First-principles data

formula, symmetry, theory, result, experimental value
H3Nb4S8, P-6m2, HSE06, maximum absolute site-projected moment within Nb spheres 0.49 μ_B, -
ordered inverse spinel Mn2O4Ti, -, HSE06, maximum absolute site-projected moment within Mn spheres 4.20 μ_B, "ordered moment = 4.8 μB (α, for Mn, Mn II and Mn III sites, neutron diffraction)"
KO12P3U2, R-3c, HSE06, maximum absolute site-projected moment within U spheres 1.69 μ_B, -
Cs4F10Fe3, Cmce, HSE06, maximum absolute site-projected moment within Fe spheres 3.47 μ_B, -
CoMnB2O5, P-1, HSE06, maximum absolute site-projected moment within Mn spheres 4.16 μ_B; maximum absolute site-projected moment within Co spheres 2.63 μ_B, -
Fe7O2F14, P-1, HSE06, maximum absolute site-projected moment within Fe spheres 4.07 μ_B; maximum absolute site-projected moment within F spheres 0.14 μ_B, -
CuMnO12V4, C2, HSE06, maximum absolute site-projected moment within Mn spheres 4.04 μ_B; maximum absolute site-projected moment within Cu spheres 0.79 μ_B; maximum absolute site-projected moment within V spheres 0.11 μ_B, -
CrCs2F5ORb, Fmm2, HSE06, maximum absolute site-projected moment within Cr spheres 1.67 μ_B; maximum absolute site-projected moment within O spheres 0.18 μ_B, -